First-principles data

| Crystal | Space group | Theory | Result |
|---|---|---|---|
| Ta₅Ti | No. 11 | r2SCAN meta-GGA | CIELAB lightness 70; CIELAB red-green coordinate a* 14; CIELAB b* (+ yellow, − blue) -1; C* value in CIELAB color space 14 |
| Ag₃RhSc₄ | No. 123 | r2SCAN meta-GGA | unscreened plasma energy of the conduction electrons 5.38 eV; energy of the lowest plasmon mode 11.42 eV; localized surface plasmon resonance quality factor −ε_1/ε_2 at 633 nm 0.36; solar absorptance at zero transmittance 41 %; daylight transmittance of a 10 nm film 52 %; hyperbolic bandwidth 0.00 eV |